DFT results

formula & system & theory & remark & result \\
\hline
bare (111)-oriented platinum surface & Cl atom (bonded to Hf, and to Pt of the surface; one of 3 alike) of intact adsorbed HfCl4, surface coverage 0.94 nm⁻² & PBEsol ΔSCF on r2SCAN+rVV10 geometries & not checked against measurements & Cl 2p3/2 BE shift (after adding the work function of the surface without adsorbates, reference: Cl attached to Hf in HfCl4 vapor) -2.21 eV \\
hydroxylated m-ZrO2(-111) at a bridging OH coverage of 4.5 nm⁻² & Cl atom (bonded to Ti; one of 2 alike) of intact adsorbed TiCl4, surface coverage 0.75 nm⁻² & r2SCAN ΔSCF on r2SCAN+rVV10 geometries & not checked against measurements; a bond of the surface opens & Cl 2p3/2 binding energy shift relative to Cl bonded to Ti in gas-phase TiCl4 -3.19 eV; initial-state contribution to the Cl 2p3/2 core-level shift relative to Cl bonded to Ti in gas-phase TiCl4 -1.98 eV; Cl 2p3/2 BE shift due to final-state effects, referenced to Cl bound to Ti in TiCl4 vapor -1.21 eV \\
β-Si3N4 (0001) with surface densities of 6.0 nm⁻² for NH2 and 6.0 nm⁻² for NH & Cl atom (in Cl2OV; bonded to V; one of 2 alike) of the adsorbed product of the step N-H* + VOCl3 → N-VOCl2* + HCl, surface coverage 0.67 nm⁻² & r2SCAN ΔSCF on r2SCAN+rVV10 geometries & not checked against measurements; the product may have lower forms; less sure, as electrons probably drifted into a level that the hole pulls down & Cl 2p3/2 binding energy shift relative to Cl bonded to V in gas-phase VOCl3 -2.97 eV; Cl 2p3/2 BE shift due to final-state effects, referenced to Cl bound to V in VOCl3 vapor -1.07 eV \\
bare Pnma-NiSi(010) (shortest cell edge along b) & Cl atom (bonded to Si of the surface; one of 2 alike) of intact adsorbed InCl3, surface coverage 0.89 nm⁻² & r2SCAN ΔSCF on r2SCAN+rVV10 geometries & not checked against measurements; the thin slab distorts; the surface is metastable, as it has a lower form; partly dissociated, with a bond stretched by over 18%; at best metastable, as a reacted form is lower & Cl 2p3/2 BE shift (after adding the work function of the surface without adsorbates, reference: Cl attached to In in InCl3 vapor) -2.29 eV; Cl 2p3/2 BE shift, initial-state part (adsorbate-free surface WF added, reference: Cl bonded to In in gas-phase InCl3) 0.22 eV; Cl 2p3/2 BE shift due to final-state effects, referenced to Cl bound to In in InCl3 vapor (WF of the adsorbate-free surface added to the BE) -2.51 eV \\
bare (111)-oriented iridium surface & Cl atom (bonded to W; Cl-W 2.31 Å) of intact adsorbed WCl6, surface coverage 0.98 nm⁻² & RPBE ΔSCF on r2SCAN+rVV10 geometries & not checked against measurements; at best metastable, as a reacted form is lower & Cl 2p3/2 BE shift (after adding the work function of the surface without adsorbates, reference: Cl attached to W in WCl6 vapor) -2.29 eV \\
uncovered (111) face of CoSi2 with a terminal silicon–cobalt–silicon trilayer & Cl atom (bonded to P; one of 3 alike) of intact adsorbed PCl3, surface coverage 0.91 nm⁻² & RPBE ΔSCF on r2SCAN+rVV10 geometries & not checked against measurements; at best metastable, as a reacted form is lower & Cl 2p3/2 BE shift (after adding the work function of the surface without adsorbates, reference: Cl attached to P in PCl3 vapor) -2.24 eV \\
Si(100)-(2×1), with one H on each dimer atom & Cl atom (in Cl4HMo; bonded to Mo; 5.1 Å above the adsorbate-free surface's top heavy atom) of reacted MoOCl4 (split into Cl4Mo (on H) and O (on Si)), coverage 0.85 per nm² & PBEsol ΔSCF on r2SCAN+rVV10 geometries & not checked against measurements; other products may be lower; less sure, as electrons probably drifted into a level that the hole pulls down & Cl 2p3/2 binding energy shift relative to Cl bonded to Mo in gas-phase MoOCl4 -2.55 eV \\
GaN(10-10), with one NH2 on each top Ga and one H on each top N & Cl atom (bonded to Mo; Cl-Mo 2.56 Å) of intact adsorbed MoO2Cl2, coverage 1.01 per nm² & r2SCAN ΔSCF on r2SCAN+rVV10 geometries & not checked against measurements & Cl 2p3/2 binding energy shift relative to Cl bonded to Mo in gas-phase MoO2Cl2 -4.46 eV; initial-state contribution to the Cl 2p3/2 core-level shift relative to Cl bonded to Mo in gas-phase MoO2Cl2 -3.14 eV; Cl 2p3/2 BE shift due to final-state effects, referenced to Cl bound to Mo in MoO2Cl2 vapor -1.32 eV \\